Calculated properties

## cubic LAO, (110)-oriented surface
band alignment (HSE06, as a correction to r²SCAN) results
remark: about 1.5 eV more on a face of like energy; the crystal distorts in a learned potential
electron barrier height Φe from cubic SiC calculated with HSE06: 1.80 eV

## Hf2GeSiO8 in I-4, (001) surface
band alignment (HSE06, as a correction to r²SCAN) results
electron barrier height Φe from cubic SiC calculated with HSE06: 1.97 eV
HSE06 VBO for holes coming from cubic SiC: 2.28 eV
lower of the HSE06 electron and hole injection barriers from cubic SiC at the lowest-energy surface: 1.97 eV

## TlAgV2O6 in C2/c, (110) surface
band alignment (HSE06, as a correction to r²SCAN) results
electron barrier height Φe from cubic SiC calculated with HSE06: 0.12 eV
HSE06 VBO for holes coming from cubic SiC: 1.55 eV
lower of the HSE06 electron and hole injection barriers from cubic SiC at the lowest-energy surface: 0.12 eV

## Tb(SeO3)Cl in Pnma, (010) surface
band alignment (HSE06, as a correction to r²SCAN) results
remark: about 0.4 eV less on a face of like energy; 4f levels left out
electron barrier height Φe from cubic SiC calculated with HSE06: 2.13 eV